First-principles data

BaSnWO6 (space group P312, trigonal) / r2SCAN+D3(BJ)-ATM / static permittivity 15.1
ScGaAl2N4 (space group Cm) / PBEsol / static permittivity 10.5
Ag2LiRhH6 (space group Fm-3m, cubic) / PBEsol / static permittivity 25.4
powellite (calcium molybdate), biaxially strained by +3% in the (110) plane / PBEsol / static permittivity 13.2 [measured: unstrained CaMoO4 (I41/a): static permittivity = 10.79]
Cs2TaSBr5 (space group I4mm) / r2SCAN / static permittivity 6.4
LiTaIrAl (space group F-43m, cubic) / PBEsol / static permittivity 33.1
Ba2LuAsO6 (space group Fm-3m) / PBEsol / static permittivity 20.5
SrHgO2 (space group P63/mmc, hexagonal) / r2SCAN+D3(BJ)-ATM / static permittivity 6.8
double perovskite K2LiAlH6, 3 GPa / PBEsol / static permittivity 7.9
CaHOF (space group R3m, rhombohedral), biaxially strained by +1.6% in the (0001) plane / r2SCAN / static permittivity 5.4
In2Ga2AlP5 (space group R3m) / PBEsol (remark: doubtful) / static permittivity 13.0
β-beryllia, [100] axis strained uniaxially by +4.5% / PBEsol / static permittivity 7.2 [measured: unstrained BeO (P63mc): static permittivity = 6.6 (microwave)]
RbK4AgO2Te (space group P4/mmm, tetragonal) / r2SCAN / static permittivity 6.8
magnesium scandium selenide (MgSc2Se4) (space group I-42m, tetragonal) / LDA / static permittivity 8.8
InGaOSe2 (space group Cc, monoclinic) / PBEsol / static permittivity 9.8
SrInClBr2 (space group P21/m, monoclinic) / PBEsol / static permittivity 12.0
ScSbS3 (space group R3c, rhombohedral) / r2SCAN / static permittivity 22.1
cubic spinel zinc silicate / r2SCAN+D3(BJ)-ATM / static permittivity 11.2 [measured: Zn2SiO4 (willemite, R-3): static permittivity = 6.6 (ceramic, microwave frequency)]
K2HSI (space group P21/m, monoclinic) / PBEsol / static permittivity 6.6
Fr2KH3 (space group I4/mmm, tetragonal) / r2SCAN / static permittivity 17.1
Zn4SeTe3 (space group Amm2, orthorhombic) / PBEsol (remark: doubtful) / static permittivity 11.6
Cs3K2AuSb2 (space group R-3m, rhombohedral) / r2SCAN+D4 / static permittivity 11.7
AgCd2AlSe4 (space group I-42m, tetragonal) / PBEsol (remark: doubtful) / static permittivity 10.7
BaCa2Sb2 (space group P-3m1, trigonal) / PBEsol / static permittivity 14.5
K3H2F (space group Immm, orthorhombic), 3 GPa / r2SCAN+D3(BJ) / static permittivity 5.2
CsAgMgTe2 (space group I-4m2, tetragonal), lattice fixed to that of CsAgCdTe2 / PBEsol / static permittivity 10.8
AgMgZnGaS4 (space group I-4, tetragonal) / r2SCAN / static permittivity 8.0
PtSnS (space group Pca21, orthorhombic) / PBEsol (remark: doubtful) / static permittivity 26.2
Sr4YSc7O16 (space group Pm, monoclinic) / PBEsol / static permittivity 20.4
FrAgCu2Te2 (space group C2/m, monoclinic) / r2SCAN+D3(BJ)-ATM / static permittivity 7.4
Ba2SrO3 (space group Cmcm, orthorhombic), 3 GPa / r2SCAN / static permittivity 17.3
Li2InGaSe4 (space group I-4, tetragonal), 8 GPa / PBEsol / static permittivity 9.0